ordered W$_{0.5}$Mo$_{0.5}$IrCo$_{2}$ [Amm2] by PBEsol+DMFT → largest lasting moment of a d shell in the paramagnet 0.319 μB, largest instantaneous moment of a d shell 1.763 μB, mass enhancement of the quasiparticles 1.465
NbZn2Ge [P4/mmm] by PBEsol+DMFT → largest lasting moment of a d shell in the paramagnet 0.115 μB, largest instantaneous moment of a d shell 1.728 μB, mass enhancement of the quasiparticles 1.076
GaHgTiMg [Pmmm] by PBEsol+DMFT → largest lasting moment of a d shell in the paramagnet 0.343 μB, largest instantaneous moment of a d shell 1.759 μB, mass enhancement of the quasiparticles 1.324
Cu$_{2}$SrO$_{3}$ [Pmmn], at a pressure of 20 GPa by PBEsol+DMFT → largest lasting moment of a d shell in the paramagnet 0.763 μB, largest instantaneous moment of a d shell 0.909 μB
Mg4RhNi2Ag [R-3m] by PBEsol+DMFT → largest lasting moment of a d shell in the paramagnet 0.090 μB, largest instantaneous moment of a d shell 0.922 μB, mass enhancement of the quasiparticles 1.216
TiVMo2O6 [R3], +2% uniaxial strain along [0001], other dimensions held by PBEsol+DMFT → largest lasting moment of a d shell in the paramagnet 1.553 μB, largest instantaneous moment of a d shell 2.147 μB
Ni$_{3}$Pt$_{2}$Co$_{3}$ [R$\bar{3}$m] by PBEsol+DMFT → largest lasting moment of a d shell in the paramagnet 1.789 μB, largest instantaneous moment of a d shell 1.967 μB
Cd3Y4Fe2 [P2/m] by PBEsol+DMFT → largest lasting moment of a d shell in the paramagnet 1.279 μB, largest instantaneous moment of a d shell 2.089 μB, mass enhancement of the quasiparticles 2.107
Fe2PtPd3Ir2 [Pmmm] by PBEsol+DMFT → largest lasting moment of a d shell in the paramagnet 2.716 μB, largest instantaneous moment of a d shell 2.908 μB
CuNiY [Pmma] by PBEsol+DMFT → largest lasting moment of a d shell in the paramagnet 0.062 μB, largest instantaneous moment of a d shell 0.987 μB, mass enhancement of the quasiparticles 1.134
BiCrSe$_{2}$ [R$\bar{3}$m] by PBEsol+DMFT → largest lasting moment of a d shell in the paramagnet 3.198 μB, largest instantaneous moment of a d shell 3.417 μB
Al$_{3}$Ni$_{2}$Ta [P4/mmm] by PBEsol+DMFT → largest lasting moment of a d shell in the paramagnet 0.045 μB, largest instantaneous moment of a d shell 0.926 μB, mass enhancement of the quasiparticles 1.095
MoNbTaZrS$_{8}$ [Pmm2] by PBEsol+DMFT → largest lasting moment of a d shell in the paramagnet 0.345 μB, largest instantaneous moment of a d shell 1.762 μB, mass enhancement of the quasiparticles 1.158
Ni$_{2}$Co$_{3}$IrRu$_{2}$ [Pmmm], (001) plane strained biaxially by -0.75% by PBEsol+DMFT → largest lasting moment of a d shell in the paramagnet 0.834 μB, largest instantaneous moment of a d shell 1.636 μB, mass enhancement of the quasiparticles 1.844
CrCoPt2 [P4/mmm] by PBEsol+DMFT → largest lasting moment of a d shell in the paramagnet 2.786 μB, largest instantaneous moment of a d shell 3.259 μB
WNbCr$_{2}$N$_{4}$ [P3m1] by PBEsol+DMFT → largest lasting moment of a d shell in the paramagnet 0.576 μB, largest instantaneous moment of a d shell 2.024 μB, mass enhancement of the quasiparticles 1.337